compound  space group  case  functional  result
Ba3Mg6Cu2AgIn3  #42  -  SOGGA  computed VBM–CBM gap 0.00 eV
TiNbZnSn  #47  lead-on-tin substitution, 1 in 8  r2SCAN+SOC  DOS within ~0.4 eV of EF 0.480 states/eV per atom
Rh2AgSe4  #141  chlorine-on-selenium substitution, 1 in 16  PBEsol  energy of substitution -0.19 eV
Cu2GeTe3  #8  magnesium-on-copper substitution, 1 in 10  PBEsol  DOS within ~0.4 eV of EF 0.237 states/eV per atom